Calculated properties

crystal, space group, system, functional, result
CoNiCu2, #156, "(11-20)-oriented surface, 6.2 Å thick", DFT (PBEsol), average distance from each atom to its closest neighbor 2.385 Å; separation of the film's two opposite outermost atomic planes 4.912 Å; smallest interatomic separation 2.288 Å
ZrCoCu2, #139, "(100)-oriented surface, 5.4 Å thick", DFT (PBEsol), average distance from each atom to its closest neighbor 2.507 Å; separation of the film's two opposite outermost atomic planes 3.645 Å; smallest interatomic separation 2.484 Å
Ca2Sn2AsP, -, "thin (110)-oriented layer, thickness ~12 Å, Y replacing the outermost Ca atoms", DFT (PBEsol), average distance from each atom to its closest neighbor 2.681 Å; separation of the outermost nuclei along the surface normal 9.226 Å; nearest-neighbor distance between a substituted site and the rest of the film 2.661 Å
Sc2ZrO, #65, "(100)-oriented surface, 7.2 Å thick", r2SCAN meta-GGA, average distance from each atom to its closest neighbor 2.227 Å; separation of the film's two opposite outermost atomic planes 5.048 Å; smallest interatomic separation 2.164 Å
Sr3Rh4Zn2, -, "thin (001)-oriented layer, film thickness ~8 Å, plane indexed on the ordered lattice, Pt replacing the outermost Rh atoms", DFT (PBEsol), average distance from each atom to its closest neighbor 2.698 Å; separation of the outermost nuclei along the surface normal 6.583 Å; nearest-neighbor distance between a substituted site and the rest of the film 2.526 Å
Co3Pt5, #123, "(110)-oriented surface, 5.7 Å thick", DFT (PBEsol), average distance from each atom to its closest neighbor 2.558 Å; separation of the film's two opposite outermost atomic planes 3.778 Å; smallest interatomic separation 2.512 Å
CaCuAs, P-6m2, "(11-20) surface, 4.1 Å film", r2SCAN meta-GGA, average distance from each atom to its closest neighbor 2.476 Å; separation of the film's two opposite outermost atomic planes 1.965 Å; smallest interatomic separation 2.280 Å
ZrMnGe2, P4/nmm, "(100) surface, 11.2 Å film", r2SCAN meta-GGA, average distance from each atom to its closest neighbor 2.615 Å; separation of the film's two opposite outermost atomic planes 9.832 Å; smallest interatomic separation 2.487 Å
RuRh4, #166, "(10-11)-oriented surface, 4.6 Å thick", r2SCAN meta-GGA, average distance from each atom to its closest neighbor 2.539 Å; separation of the film's two opposite outermost atomic planes 4.240 Å; smallest interatomic separation 2.509 Å
Rb2OsF6, #225, "(110)-oriented surface, 12.2 Å thick", r2SCAN meta-GGA, average distance from each atom to its closest neighbor 2.167 Å; separation of the film's two opposite outermost atomic planes 11.69 Å; smallest interatomic separation 1.930 Å
Co2Pd2Ni5, C2/m, "(100) surface, 20.5 Å film", DFT (PBEsol), average distance from each atom to its closest neighbor 2.434 Å; separation of the film's two opposite outermost atomic planes 19.69 Å; smallest interatomic separation 2.335 Å
WCu4Al3, -, "(110) film, about 8 Å thick, with Ir for the outermost Al", DFT (PBEsol), average distance from each atom to its closest neighbor 2.505 Å; separation of the outermost nuclei along the surface normal 6.422 Å; nearest-neighbor distance between a substituted site and the rest of the film 2.517 Å
CaYIr, -, "thin (110)-oriented layer, thickness ~7 Å, Mg replacing the outermost Ca atoms", DFT (PBEsol), average distance from each atom to its closest neighbor 2.771 Å; separation of the outermost nuclei along the surface normal 4.441 Å; nearest-neighbor distance between a substituted site and the rest of the film 2.757 Å
SrCu2As2, #129, "(100)-oriented surface, 10.6 Å thick", r2SCAN meta-GGA, average distance from each atom to its closest neighbor 2.582 Å; separation of the film's two opposite outermost atomic planes 8.832 Å; smallest interatomic separation 2.391 Å
HfTi4C2N3, #12, "(001)-oriented surface, 14.5 Å thick", r2SCAN meta-GGA, average distance from each atom to its closest neighbor 2.057 Å; separation of the film's two opposite outermost atomic planes 13.69 Å; smallest interatomic separation 1.881 Å
Hf2MoPd, #225, "(110)-oriented surface, 6.9 Å thick", r2SCAN meta-GGA, average distance from each atom to its closest neighbor 2.788 Å; separation of the film's two opposite outermost atomic planes 4.545 Å; smallest interatomic separation 2.772 Å
Cd4ZnS4Te, Imm2, "(010) surface, 8.3 Å film", HSE06 hybrid DFT, average distance from each atom to its closest neighbor 2.473 Å; separation of the film's two opposite outermost atomic planes 7.032 Å; smallest interatomic separation 2.306 Å
Mg2PdGa3, #194, "(10-10)-oriented surface, 13.6 Å thick", r2SCAN meta-GGA, average distance from each atom to its closest neighbor 2.713 Å; separation of the film's two opposite outermost atomic planes 12.64 Å; smallest interatomic separation 2.549 Å
BaCaF2, #166, "(10-10)-oriented surface, 11.3 Å thick", r2SCAN meta-GGA, average distance from each atom to its closest neighbor 2.305 Å; separation of the film's two opposite outermost atomic planes 10.09 Å; smallest interatomic separation 2.102 Å
Fe2CoPdNi2, #12, "(100)-oriented surface, 15.1 Å thick", DFT (PBEsol), average distance from each atom to its closest neighbor 2.421 Å; separation of the film's two opposite outermost atomic planes 13.52 Å; smallest interatomic separation 2.326 Å
Al2PAs, #166, "(11-20)-oriented surface, 7.2 Å thick", r2SCAN meta-GGA, average distance from each atom to its closest neighbor 2.360 Å; separation of the film's two opposite outermost atomic planes 6.864 Å; smallest interatomic separation 2.282 Å
MgZn2O3, #164, "(10-10)-oriented surface, 5.2 Å thick", HSE06 hybrid DFT, average distance from each atom to its closest neighbor 1.870 Å; separation of the film's two opposite outermost atomic planes 4.095 Å; smallest interatomic separation 1.846 Å
MnNiSe2, #164, "(10-10)-oriented surface, 12.6 Å thick", r2SCAN meta-GGA, average distance from each atom to its closest neighbor 2.554 Å; separation of the film's two opposite outermost atomic planes 12.19 Å; smallest interatomic separation 2.478 Å
Ti3W3Al2, R32, "(10-10) surface, 4.1 Å film", r2SCAN meta-GGA, average distance from each atom to its closest neighbor 2.529 Å; separation of the film's two opposite outermost atomic planes 2.837 Å; smallest interatomic separation 2.457 Å
WV2IrO8, #44, "(010)-oriented surface, 9.9 Å thick", DFT (PBEsol), average distance from each atom to its closest neighbor 1.883 Å; separation of the film's two opposite outermost atomic planes 9.164 Å; smallest interatomic separation 1.791 Å
La2RhPtP2, P-6m2, "(11-20) surface, 8.3 Å film", r2SCAN meta-GGA, average distance from each atom to its closest neighbor 2.562 Å; separation of the film's two opposite outermost atomic planes 6.438 Å; smallest interatomic separation 2.302 Å
Pd8Cu, -, "thin (110)-oriented layer, approximately 12 Å thick, {100} in cubic notation, with nickel replacing the outermost palladium", DFT (PBEsol), average distance from each atom to its closest neighbor 2.530 Å; separation of the outermost nuclei along the surface normal 9.002 Å; nearest-neighbor distance between a substituted site and the rest of the film 2.457 Å
SrAu5Zn, #119, "(100)-oriented surface, 7.1 Å thick", r2SCAN meta-GGA, average distance from each atom to its closest neighbor 2.758 Å; separation of the film's two opposite outermost atomic planes 5.937 Å; smallest interatomic separation 2.607 Å
Ni5GeAs2, #71, "(001)-oriented surface, 16.8 Å thick", r2SCAN meta-GGA, average distance from each atom to its closest neighbor 2.360 Å; separation of the film's two opposite outermost atomic planes 15.82 Å; smallest interatomic separation 2.319 Å
Pb2SnSTe2, #164, "(11-20)-oriented surface, 6.6 Å thick", r2SCAN meta-GGA, average distance from each atom to its closest neighbor 2.969 Å; separation of the film's two opposite outermost atomic planes 4.455 Å; smallest interatomic separation 2.764 Å
Ni4Zn3Ge, #139, "(100)-oriented surface, 7.7 Å thick", r2SCAN meta-GGA, average distance from each atom to its closest neighbor 2.415 Å; separation of the film's two opposite outermost atomic planes 6.265 Å; smallest interatomic separation 2.331 Å
EuCrO3, -, "thin (001)-oriented layer, thickness ~8 Å, S replacing the outermost O atoms", DFT (PBEsol), average distance from each atom to its closest neighbor 2.034 Å; separation of the outermost nuclei along the surface normal 8.596 Å; nearest-neighbor distance between a substituted site and the rest of the film 2.201 Å